Calculated properties

TASK gives the oxygen vacancy with added hydrogen and fluorine near the interface between amorphous SiO₂ and amorphous InGaZnO₄ (model 2) (1.7 Å into the amorphous SiO2 from interface 1) (remark: one site in one model; shallow levels aren't counted; the defect moves or rebonds away from this site) a stable charge with the Fermi level at the VBM of amorphous InGaZnO4 of 2 e and a stable charge with the Fermi level at the CBM of amorphous InGaZnO4 of 0.00 e.

HSE predicts that V_O with added N near the a-Al₂O₃/a-InGaZnO₄ interface (0.6 Å into the amorphous Al2O3 from interface 1) (remark: one site in one model; shallow levels aren't counted; includes a wider rearrangement of the stack) has a stable charge with the Fermi level at the VBM of amorphous InGaZnO4 of 3 e and a stable charge with the Fermi level at the CBM of amorphous InGaZnO4 of -1 e.